Calculated properties

Hf1 O2 [Pca21], Al substituting for Hf neighboring F substituting for O (Al_Hf–F_O), charge -1, spin 1/2, on the O site with 3 Hf at a mean 2.10 Å, about C1 symmetry, nucleus: F with 1 Al at 1.94 Å and 2 Hf at 2.40 to 2.47 Å, part of the defect, 2.47 Å from the atom with the most spin | r2SCAN on HSE06 geometries (remark: this charge is never the stable one; the electron may be partly the host's own; in a test radical the isotropic part was over 25% off the all-electron value) | ¹⁹F isotropic hfc constant: 250 MHz | axial component b of the fluorine-19 hyperfine interaction (A∥ = a_iso + 2b): 30.3 MHz
bixbyite Y2O3, F substituting for O neighboring an Y-site vacancy (F_O–V_Y), charge -1, spin 1/2, on the Y site with 6 O at a mean 2.28 Å, about C1 symmetry, nucleus: F with 3 Y at 2.26 to 2.41 Å, part of the defect, 5.05 Å from the atom with the most spin | PBEsol on HSE06 geometries (remark: this charge is never the stable one; in a test radical the isotropic part was over 25% off the all-electron value) | ¹⁹F isotropic hfc constant: 0.03 MHz | axial component b of the fluorine-19 hyperfine interaction (A∥ = a_iso + 2b): 0.42 MHz
α-Al2O3, F substituting for O neighboring N substituting for O (F_O–N_O), charge +1, spin 1/2, about C1 symmetry, nucleus: F with 3 Al at 1.89 to 2.16 Å, part of the defect, 2.66 Å from the atom with the most spin | PBEsol on HSE06 geometries (remark: in a test radical the isotropic part was over 25% off the all-electron value) | ¹⁹F isotropic hfc constant: -13.0 MHz | axial component b of the fluorine-19 hyperfine interaction (A∥ = a_iso + 2b): 2.78 MHz
Hf1 O4 Si1 [I41/amd], F substituting for O neighboring P substituting for Si (F_O–P_Si), charge -1, spin 1/2, about C1 symmetry, nucleus: F with 2 Hf at 2.06 to 2.21 Å and 1 O at 2.36 Å, part of the defect, 2.65 Å from the atom with the most spin | PBEsol on HSE06 geometries (remark: this charge is never the stable one; in a test radical the isotropic part was over 25% off the all-electron value) | ¹⁹F isotropic hfc constant: 192 MHz | axial component b of the fluorine-19 hyperfine interaction (A∥ = a_iso + 2b): 17.4 MHz